Computed values

Q: What does r2SCAN+rVV10 give for the band of the rock of CH3 bonded to Si (mixed with the antisymmetric Si-C stretch of CH3 bonded to Si; the 2nd highest in wavenumber of 3 such; one mode per cell) at the reacting site after the step SiMe3(NMe2) → SiMe3* + NMe2* on clean GaN(10-10) (1.0 nm² surface cell) (remark: not checked against measurements; the product may have lower forms)?
A: The infrared intensity (per cell, field normal to the surface) is 0.1 km/mol.

Q: What does PBEsol give for the band of the N-H stretch of NH bonded to N and two Ru (one mode per cell) at the reacting site after the step N2H4 → NHNH2* + H* (N2H4 dissociates at a bond to H) on bare Ru(0001) (1.0 nm² cell) (remark: not checked against measurements; the product may have lower forms)?
A: The infrared intensity (per cell, field normal to the surface) is 2.3 km/mol.

Task: estimate the PBEsol result for the band of the O-H stretch of OH bonded to Ge (one mode per cell) at the reacting site before the step Ge-O-H* + Hf(NMe2)4 → Ge-O-Hf(NMe2)3* + HNMe2 (earlier: GeCl4 binds at O-H and loses Cl as HCl, then H2O replaces the grafted group's Cl with OH, releasing HCl (three times)) on α-cristobalite SiO2(101) with a single-silanol density of 4.9 nm⁻² (1.6 nm² surface cell) (remark: not checked against measurements).
Answer: infrared intensity (per cell, field normal to the surface) 67 km/mol

Q: What does PBEsol give for the band of the bend of OH bonded to Al and Hf (the lower in wavenumber of 2 such; one mode per cell) at the reacting site after the step O-H* + HfCl4 → O-HfCl3* + HCl on OH/H-terminated AlN(10-10) (one OH on each surface Al, one H on each surface N) (0.9 nm² surface cell) (remark: not checked against measurements; the product may have lower forms; less sure, as it couples to atoms that were held; rough, from few k-points)?
A: The infrared intensity (per cell, summed over both in-plane directions) is 75 km/mol.

Task: estimate the PBEsol result for the band of the bend of OH bonded to three Al (the higher in wavenumber of 2 such; 3 modes per cell) at the reacting site before the step O-H* + SiMe3(NMe2) → O-SiMe3* + HNMe2 on surface-hydroxylated α-Al2O3(1-102) with both non-bridging (4.1 nm⁻²) and bridging (4.1 nm⁻²) OH (1.2 nm² surface cell) (remark: not checked against measurements).
Answer: infrared intensity (per cell, field normal to the surface) 12 km/mol

Task: estimate the PBEsol result for the band of the antisymmetric Hf-N stretch of N bonded to two C and Hf (mixed with the rock of CH3 bonded to N; symmetric N-C stretch of CH3 bonded to N; 2 modes per cell) at the reacting site after the step Si-H* + Hf(NMe2)4 → Si-Hf(NMe2)3* + HNMe2 on H-passivated Si0.5Ge0.5(100)-2×1 surface with one H atom per dimer atom (1.2 nm² surface cell) (remark: not checked against measurements; one random arrangement of the alloy; the product may have lower forms).
Answer: infrared intensity (per cell, field normal to the surface) 0.2 km/mol

Task: estimate the PBEsol result for the band of the N-H stretch of hydrogen-bonded NH bonded to two Si (the higher in wavenumber of 2 such; one mode per cell) at the reacting site after the step N-H* + SiHCl3 → N-SiHCl2* + HCl on β-Si3N4(0001) with NH2 and NH coverages of 6.0 and 6.0 nm⁻² (1.5 nm² surface cell) (remark: not checked against measurements; the product may have lower forms).
Answer: infrared intensity (per cell, field normal to the surface) 33 km/mol

Q: What does PBEsol give for the band of the antisymmetric deformation of CH3 bonded to N (mixed with the umbrella of CH3 bonded to N; the higher in wavenumber of 2 such; 16 modes per cell) at the reacting site after the step Hf(NMe2)4 → Hf(NMe2)3* + NMe2* on bare Ir(111) (1.0 nm² cell) (remark: not checked against measurements; the product may have lower forms)?
A: The infrared intensity (per cell, field normal to the surface) is 15 km/mol.